tetragonal CaYAu₂ [P4/mmm] by DFT-r2SCAN → yttrium 4d occupation number per atom 2.3, yttrium 4d band centre (filled states only, Fermi level at zero) -2.69 eV, gold 5d occupation number per atom 9.7, gold 5d band centre (filled states only, Fermi level at zero) -4.89 eV
rhombohedral Y₂Pt₆GaB [R-3m] by DFT-r2SCAN → gallium 4p occupation number per atom 2.4, gallium 4p band centre (filled states only, Fermi level at zero) -4.16 eV, boron 2p occupation number per atom 2.7, boron 2p band centre (filled states only, Fermi level at zero) -5.51 eV
monoclinic Ba₁₂Rh₂Au₅ [C2/m] by DFT-r2SCAN → barium 5p occupation number per atom 6.0, barium 5p band centre (filled states only, Fermi level at zero) -14.31 eV, rhodium 4d occupation number per atom 9.1, rhodium 4d band centre (filled states only, Fermi level at zero) -1.76 eV, gold 5d occupation number per atom 9.8, gold 5d band centre (filled states only, Fermi level at zero) -4.73 eV
monoclinic Ti₃Pt₂Ga₄ [C2/m] by DFT-r2SCAN → gallium 4p occupation number per atom 2.4, gallium 4p band centre (filled states only, Fermi level at zero) -3.80 eV
SrLa2Te4 [I-42d] by r²SCAN+rVV10 → lanthanum 5d occupation number per atom 1.9, lanthanum 4f occupation number per atom 0.2, lanthanum 4f band centre (filled states only, valence band top at zero) -1.14 eV, tellurium 5s occupation number per atom 1.7, tellurium 5s band centre (filled states only, valence band top at zero) -10.27 eV, tellurium 5p occupation number per atom 4.7
VCuZn [Cmme] by DFT-r2SCAN → vanadium 3d occupation number per atom 4.0, vanadium 3d band centre (filled states only, Fermi level at zero) -1.56 eV, copper 3d occupation number per atom 9.7, copper 3d band centre (filled states only, Fermi level at zero) -3.37 eV, zinc 3d occupation number per atom 10, zinc 3d band centre (filled states only, Fermi level at zero) -7.96 eV
monoclinic Bi₃AsSe₂ [C2/c] by r²SCAN+rVV10 → bismuth 6s occupation number per atom 1.9, bismuth 6s band centre (filled states only, Fermi level at zero) -11.18 eV, bismuth 6p occupation number per atom 2.6, arsenic 4s occupation number per atom 1.8, arsenic 4s band centre (filled states only, Fermi level at zero) -10.98 eV, arsenic 4p occupation number per atom 3.6
orthorhombic LaCu₆Ga₆ [Immm] by DFT-r2SCAN → lanthanum 5d occupation number per atom 2.7, lanthanum 5d band centre (filled states only, Fermi level at zero) -2.78 eV, lanthanum 4f occupation number per atom 0.2, lanthanum 4f band centre (filled states only, Fermi level at zero) -2.21 eV, copper 3d occupation number per atom 9.7, copper 3d band centre (filled states only, Fermi level at zero) -3.44 eV
Rb2TaPd3S6 [Fmmm] by DFT-r2SCAN → rubidium 4p occupation number per atom 6.0, rubidium 4p band centre (filled states only, Fermi level at zero) -12.32 eV, palladium 4d occupation number per atom 8.9, palladium 4d band centre (filled states only, Fermi level at zero) -3.93 eV, tantalum 5d occupation number per atom 3.7, sulfur 3p occupation number per atom 4.6
SrPtSb [P-6m2] by r²SCAN+rVV10 → platinum 5d occupation number per atom 9.3, platinum 5d band centre (filled states only, Fermi level at zero) -2.93 eV, antimony 5s occupation number per atom 1.7, antimony 5s band centre (filled states only, Fermi level at zero) -9.62 eV, antimony 5p occupation number per atom 4.0, antimony 5p band centre (filled states only, Fermi level at zero) -2.84 eV
hexagonal HfZrGe [P-62m] by DFT-r2SCAN → germanium 4p occupation number per atom 3.1, germanium 4p band centre (filled states only, Fermi level at zero) -2.85 eV
Hf4Bi2AsP [P-3m1] by DFT-r2SCAN → arsenic 4s occupation number per atom 1.4, arsenic 4s band centre (filled states only, Fermi level at zero) -12.40 eV, arsenic 4p occupation number per atom 3.7, arsenic 4p band centre (filled states only, Fermi level at zero) -4.50 eV, phosphorus 3p occupation number per atom 3.7, phosphorus 3p band centre (filled states only, Fermi level at zero) -4.52 eV
hexagonal BaPd₄Ga₆ [P-6m2] by DFT-r2SCAN → gallium 4p occupation number per atom 2.1, gallium 4p band centre (filled states only, Fermi level at zero) -3.47 eV
rhombohedral Li₃WF₇ [R3m] by r²SCAN+U → tungsten 5d occupation number per atom 3.3, tungsten 5d band centre (filled states only, valence band top at zero) -3.84 eV, fluorine 2p occupation number per atom 5.7, fluorine 2p band centre (filled states only, valence band top at zero) -4.74 eV
KNaPb2Br6 [R3] by r²SCAN+rVV10 → potassium 3p occupation number per atom 6.0, potassium 3p band centre (filled states only, valence band top at zero) -12.49 eV, lead 6s occupation number per atom 2.0, lead 6s band centre (filled states only, valence band top at zero) -6.71 eV, lead 6p occupation number per atom 1.4, bromine 4p occupation number per atom 5.5
hexagonal Li₁₀N₃I [P-6m2] by DFT-r2SCAN → nitrogen 2p occupation number per atom 4.9, nitrogen 2p band centre (filled states only, valence band top at zero) -0.72 eV, iodine 5p occupation number per atom 5.6, iodine 5p band centre (filled states only, valence band top at zero) -3.78 eV
cubic La₂FeGa₆ [Fm-3m] by DFT-r2SCAN → gallium 4s occupation number per atom 1.1, gallium 4s band centre (filled states only, Fermi level at zero) -6.20 eV, gallium 4p occupation number per atom 2.0, gallium 4p band centre (filled states only, Fermi level at zero) -2.95 eV
LaFeBC [P4/nmm] by DFT-r2SCAN → boron 2p occupation number per atom 2.6, boron 2p band centre (filled states only, Fermi level at zero) -4.00 eV, carbon 2p occupation number per atom 3.2, carbon 2p band centre (filled states only, Fermi level at zero) -2.76 eV
triclinic C₈H₁₀N₄O₄S [P-1] by r²SCAN+rVV10 → carbon 2p occupation number per atom 2.5, carbon 2p band centre (filled states only, valence band top at zero) -5.41 eV, hydrogen 1s occupation number per atom 0.5, hydrogen 1s band centre (filled states only, valence band top at zero) -7.11 eV, oxygen 2p occupation number per atom 4.6, oxygen 2p band centre (filled states only, valence band top at zero) -3.93 eV
CdBi2 [I4122] by r²SCAN+rVV10 → cadmium 4d occupation number per atom 10, cadmium 4d band centre (filled states only, Fermi level at zero) -8.73 eV, bismuth 6s occupation number per atom 1.9, bismuth 6s band centre (filled states only, Fermi level at zero) -10.47 eV, bismuth 6p occupation number per atom 3.6, bismuth 6p band centre (filled states only, Fermi level at zero) -2.05 eV
monoclinic K₂SnF₈ [C2/m] by DFT-r2SCAN → fluorine 2p occupation number per atom 5.5, fluorine 2p band centre (filled states only, valence band top at zero) -1.26 eV
Y2Co [C2/m] by DFT-r2SCAN → yttrium 4d occupation number per atom 2.1, yttrium 4d band centre (filled states only, Fermi level at zero) -1.44 eV, cobalt 3d occupation number per atom 7.9, cobalt 3d band centre (filled states only, Fermi level at zero) -1.89 eV
Hf4AgAu [P4/mmm] by DFT-r2SCAN → hafnium 5d occupation number per atom 3.1, hafnium 5d band centre (filled states only, Fermi level at zero) -1.83 eV, silver 4d occupation number per atom 9.7, silver 4d band centre (filled states only, Fermi level at zero) -5.44 eV, gold 5d occupation number per atom 9.5, gold 5d band centre (filled states only, Fermi level at zero) -5.39 eV
C13H17N3O4 [P-1] by r²SCAN+rVV10 → nitrogen 2p occupation number per atom 2.9, nitrogen 2p band centre (filled states only, valence band top at zero) -5.98 eV
triclinic BaZnP₂O₇ [P-1] by DFT-r2SCAN → oxygen 2p occupation number per atom 5.1, oxygen 2p band centre (filled states only, valence band top at zero) -2.75 eV
orthorhombic C₈H₆Br₃NO [Pca2₁] by r²SCAN+rVV10 → carbon 2p occupation number per atom 2.7, carbon 2p band centre (filled states only, valence band top at zero) -4.71 eV, hydrogen 1s occupation number per atom 0.7, hydrogen 1s band centre (filled states only, valence band top at zero) -5.79 eV, oxygen 2p occupation number per atom 4.6, oxygen 2p band centre (filled states only, valence band top at zero) -3.48 eV
tetragonal MnPaGe₂O₈ [I-4m2] by r²SCAN+U → manganese 3d occupation number per atom 4.9, manganese 3d band centre (filled states only, Fermi level at zero) -3.17 eV, protactinium 6d occupation number per atom 1.6, protactinium 6d band centre (filled states only, Fermi level at zero) -3.39 eV, protactinium 5f occupation number per atom 1.4, protactinium 5f band centre (filled states only, Fermi level at zero) -2.11 eV
rhombohedral Rb₂Hf₃OF₁₂ [R-3m] by DFT-r2SCAN → fluorine 2p occupation number per atom 5.6, fluorine 2p band centre (filled states only, valence band top at zero) -2.15 eV
monoclinic Sr₂HgBr₆ [P2₁/c] by r²SCAN+rVV10 → mercury 5d occupation number per atom 10, mercury 5d band centre (filled states only, valence band top at zero) -5.67 eV, bromine 4p occupation number per atom 5.7, bromine 4p band centre (filled states only, valence band top at zero) -1.61 eV
orthorhombic MgCdNp₂O₈ [Cmmm] by r²SCAN+U → oxygen 2p occupation number per atom 4.7, oxygen 2p band centre (filled states only, valence band top at zero) -2.37 eV
monoclinic HfTi₂Ni₂Pd₂As₄ [Pm] by DFT-r2SCAN → palladium 4d occupation number per atom 9.2, palladium 4d band centre (filled states only, Fermi level at zero) -3.80 eV, arsenic 4s occupation number per atom 1.6, arsenic 4s band centre (filled states only, Fermi level at zero) -12.16 eV, arsenic 4p occupation number per atom 3.8, arsenic 4p band centre (filled states only, Fermi level at zero) -4.34 eV
cubic La₅Ir₃Ga₂ [I2₁3] by DFT-r2SCAN → lanthanum 5d occupation number per atom 2.2, lanthanum 5d band centre (filled states only, Fermi level at zero) -2.36 eV, lanthanum 4f occupation number per atom 0.2, lanthanum 4f band centre (filled states only, Fermi level at zero) -1.97 eV, iridium 5d occupation number per atom 7.9, iridium 5d band centre (filled states only, Fermi level at zero) -2.81 eV